DFT results

Crystal	Space group	Case	Method	Remark	γ_surf [J/m²]
Hg5S3Te2	R3m	(11-20) surface, 4.4 Å film	r2SCAN	-	0.1
orthorhombic PdPtGe₂(100) surface	Pmn2₁, No. 31	thickness t = 3.6 Å	PBE	doubtful: it includes the strain energy of another functional's geometry	0.7
monoclinic Si₆C₃SnGe₂(010) surface	Cm, No. 8	thickness t = 5.4 Å	PBE	-	1.3
L12 Ni₃Pd(111) surface	-	thickness t = 6.3 Å	WC	doubtful: it includes the strain energy of another functional's geometry	2.2
tetragonal HfZr₂N₃(001) surface	I4/mmm, No. 139	thickness t = 13.8 Å	PBEsol	doubtful: it includes the strain energy of another functional's geometry	1.7
titanium(III) nitride (TiN)	-	(110) facet, thickness t = 7.4 Å	vdW-DF	doubtful: it includes the strain energy of another functional's geometry	2.8
orthorhombic TaMo(010) surface	Cmmm, No. 65	thickness t = 7.0 Å	LDA	doubtful: it includes the strain energy of another functional's geometry	3.2
rhombohedral ScInN₂(112̄0) surface	R3̄m, No. 166	thickness t = 6.5 Å	PBE	doubtful: it includes the strain energy of another functional's geometry	1.8
cubic Li₃Ag(110) surface	Fm3̄m, No. 225	thickness t = 9.1 Å	PBE+D4	doubtful: it includes the strain energy of another functional's geometry	0.7
GdCl3	P63/m	(0001) surface, 8.1 Å film	PBE	-	0.3
HfTiO4	P21	(100) surface, 14.6 Å film	PW91	doubtful: it includes the strain energy of another functional's geometry	1.3
tetragonal LaPtNiSi₂(100) surface	I4mm, No. 107	thickness t = 4.2 Å	PBEsol	-	1.6
trigonal potassium aluminium molybdate (KAlMo₂O₈)	P3̄m1, No. 164	(101̄0) facet, thickness t = 4.9 Å	PBE	-	1.9
Lu4S5O	C2	(100) surface, 4.9 Å film	PBEsol	-	0.7
cubic AuIn₂(110) surface	Fm3̄m, No. 225	thickness t = 4.6 Å	PBEsol	-	0.7
corundum-type In2O3	R-3c	(0001) surface, 7.3 Å film	PET-OMat-S (machine-learned potential)	-	1.0